Tersoff (force field) gives zinc oxide (ZnO) [P63mc] (ε_biax = -1% in the (11-20) plane) a lowest q = 0 optical phonon frequency ν_opt (minus sign if imaginary) of 41.82 cm^-1.

SevenNet-l3i5 (machine-learned potential) gives Ba4SbTe2Br [I4/mmm] a lowest q = 0 optical phonon frequency ν_opt (minus sign if imaginary) of -33.38 cm^-1.

r2SCAN+D3(BJ) gives PdGeSe4 [P2/m] a lowest q = 0 optical phonon frequency ν_opt (minus sign if imaginary) of 91.68 cm^-1.

DFT (r2SCAN) predicts that hafnium zirconium tantalum nitride (HfZr3Ta4N4) [I4mm] has a lowest q = 0 optical phonon frequency ν_opt (minus sign if imaginary) of 112.9 cm^-1.

DFT (r2SCAN) gives HfNb2N [P4/nmm] (+3% biaxial strain in the (001) plane, other dimensions held) a lowest q = 0 optical phonon frequency ν_opt (minus sign if imaginary) of 70.21 cm^-1.

DFT (r2SCAN) predicts that Ga2Al2P3As [P3m1] has a lowest q = 0 optical phonon frequency ν_opt (minus sign if imaginary) of 59.59 cm^-1, a mean clamped-ion dielectric constant of 8.639 and a n_avg (long-wavelength limit, mean over directions) of 2.939.

r2SCAN+D3(BJ) gives TiClI3 [P63mc] a lowest q = 0 optical phonon frequency ν_opt (minus sign if imaginary) of 12.92 cm^-1.

DFT-PBEsol gives zinc cadmium gallium oxide (ZnCdGa4O8) [C2/m] (sheared by +3.6% between the [001] and [010] axes) a lowest q = 0 optical phonon frequency ν_opt (minus sign if imaginary) of 71.75 cm^-1.

hybrid DFT (HSE06) gives zinc tungsten nitride (Zn3WN4) [I-42m] a lowest q = 0 optical phonon frequency ν_opt (minus sign if imaginary) of 149.6 cm^-1.

PET-OMAD-S (machine-learned potential) gives barium gallium silicide (Ba2GaSi3) [Pmm2] a lowest q = 0 optical phonon frequency ν_opt (minus sign if imaginary) of -66.98 cm^-1.

hybrid DFT (HSE06) predicts that the V-Mn-Al compound VMnAl [I4mm] has a lowest q = 0 optical phonon frequency ν_opt (minus sign if imaginary) of 252.6 cm^-1.

DFT-PBEsol gives cesium zinc bismuth arsenide (CsZn4BiAs2) [P4/mmm] (uniaxial strain ∥ [001]: -1%) a lowest q = 0 optical phonon frequency ν_opt (minus sign if imaginary) of -42.64 cm^-1.

PET-OMat-S (machine-learned potential) predicts that beryllium telluride (BeTe) [F-43m] (uniaxial strain ∥ [110]: -2.25%) has a lowest q = 0 optical phonon frequency ν_opt (minus sign if imaginary) of 460.7 cm^-1, an average κL at 300 K of 81.08 W m⁻¹ K⁻¹ and a directionally averaged lattice thermal conductivity at 300 K without isotope scattering of 159.5 W m⁻¹ K⁻¹.

PET-OMat-S (machine-learned potential) predicts that the Zr-Ru-Sn compound Zr2Ru3Sn [P-3m1] has a lowest q = 0 optical phonon frequency ν_opt (minus sign if imaginary) of 148.0 cm^-1.

PET-MAD-S 1.6 (machine-learned potential) gives barium indium arsenide (Ba3In2As4) [C2/m] a lowest q = 0 optical phonon frequency ν_opt (minus sign if imaginary) of 49.89 cm^-1.

DFT (r2SCAN) gives CsLiSnBr4Cl2 [C2] a lowest q = 0 optical phonon frequency ν_opt (minus sign if imaginary) of 27.26 cm^-1, a mean clamped-ion dielectric constant of 2.776 and a n_avg (long-wavelength limit, mean over directions) of 1.666.

DFT-PBEsol gives the Pt-Pb compound Pt5Pb3 [Cmmm] a lowest q = 0 optical phonon frequency ν_opt (minus sign if imaginary) of -38.41 cm^-1.

DFT-PBEsol gives scandium indium aluminum nitride (ScIn2AlN4) [I-4] a lowest q = 0 optical phonon frequency ν_opt (minus sign if imaginary) of 137.1 cm^-1, a mean clamped-ion dielectric constant of 6.571 and a n_avg (long-wavelength limit, mean over directions) of 2.563.

hybrid DFT (HSE06) gives Li3AsO4 [I-42m] a lowest q = 0 optical phonon frequency ν_opt (minus sign if imaginary) of 257.9 cm^-1.

DFT-PBEsol gives francium aluminum sulfide (FrAlS2) [C2/c] a lowest q = 0 optical phonon frequency ν_opt (minus sign if imaginary) of 30.34 cm^-1, a mean clamped-ion dielectric constant of 3.720 and a n_avg (long-wavelength limit, mean over directions) of 1.929.

DFT-PBEsol predicts that CrB-type NbB [Cmcm] (sheared by +3% between the [001] and [010] axes) has a lowest q = 0 optical phonon frequency ν_opt (minus sign if imaginary) of 227.6 cm^-1.

SevenNet-0 (machine-learned potential) gives BaSrCa2Sb2O [I4mm] (-3.6% biaxial strain in (001), no Poisson relaxation) a lowest q = 0 optical phonon frequency ν_opt (minus sign if imaginary) of 55.69 cm^-1.

DFT (r2SCAN) gives CuGeAsTe [R3m] (on the lattice of CuSiAsTe) a lowest q = 0 optical phonon frequency ν_opt (minus sign if imaginary) of 45.08 cm^-1.

hybrid DFT (HSE06) gives cesium barium bromide (CsBaBr3) [Pnma] a lowest q = 0 optical phonon frequency ν_opt (minus sign if imaginary) of 16.17 cm^-1.

PET-OMat-S (machine-learned potential) gives the Sc-Rh-Pt compound ScRhPt2 [P4/mmm] (uniaxial strain ∥ [100]: +2%) a lowest q = 0 optical phonon frequency ν_opt (minus sign if imaginary) of 116.3 cm^-1.

DFT-PBEsol predicts that Mg2HgZnS4 [P3m1] (at 2 GPa) has a lowest q = 0 optical phonon frequency ν_opt (minus sign if imaginary) of 25.82 cm^-1.

DFT-PBEsol predicts that rubidium potassium cadmium phosphide (RbKCd2P2) [P-3m1] has a lowest q = 0 optical phonon frequency ν_opt (minus sign if imaginary) of 44.82 cm^-1, an average κL at 300 K of 1.966 W m⁻¹ K⁻¹, a basal-plane (⊥ c) lattice thermal conductivity at T = 300 K of 2.542 W m⁻¹ K⁻¹, a lattice thermal conductivity parallel to c (300 K) of 0.813 W m⁻¹ K⁻¹ and a directionally averaged lattice thermal conductivity at 300 K without isotope scattering of 1.989 W m⁻¹ K⁻¹.

DFT (LDA) gives ordered GaTe0.5S0.5 [P-3m1] (sheared by +6.75% between the [1-100] and [0001] axes) a lowest q = 0 optical phonon frequency ν_opt (minus sign if imaginary) of 12.25 cm^-1.

DFT (r2SCAN) predicts that Cr7Ge [Pm-3] (-0.5% biaxial strain in the (001) plane) has a lowest q = 0 optical phonon frequency ν_opt (minus sign if imaginary) of 161.8 cm^-1.

DFT (r2SCAN) gives AsNO [P32] (on the lattice of PNO) a lowest q = 0 optical phonon frequency ν_opt (minus sign if imaginary) of 146.4 cm^-1, a mean clamped-ion dielectric constant of 4.327, a n_avg (long-wavelength limit, mean over directions) of 2.080 and a signed birefringence (nε − nω) of 0.037.

PET-OMat-S (machine-learned potential) gives potassium magnesium lead phosphide (K2Mg3PbP4) [C222] a lowest q = 0 optical phonon frequency ν_opt (minus sign if imaginary) of 38.23 cm^-1.

rev-vdW-DF2 predicts that 2H-TaS2 has a lowest q = 0 optical phonon frequency ν_opt (minus sign if imaginary) of 28.65 cm^-1.